Simulation summary

| Formula | System | Method | Remark | Result |
|---|---|---|---|---|
| EtOH adsorbed on bare Co(0001) | coverage 1.19 per nm², intact | vdW-DF2 | - | shortest adsorbate–surface O–Co distance 2.27 Å |
| CH3OH adsorbed on Co/Si-terminated CoSi2(110) | - | rev-vdW-DF2 | - | shortest O-Co distance (adsorbate O, surface Co) 2.12 Å; r(C–H) within the adsorbate 1.10 Å; r(C–O) within the adsorbate 1.45 Å; r(O–H) within the adsorbate 0.98 Å |
| Co(CO)$_3$(NO)* on Al/Co-terminated CoAl(110) | - | rev-vdW-DF2 | some starts fell apart, so it may be short-lived | shortest O-Co distance (adsorbate O, surface Co) 1.99 Å; max. Co-C bond length (adsorbate) 2.07 Å; max. C-O bond length (adsorbate) 1.18 Å; r(Co–N) within the adsorbate 1.98 Å; r(N–O) within the adsorbate 1.47 Å |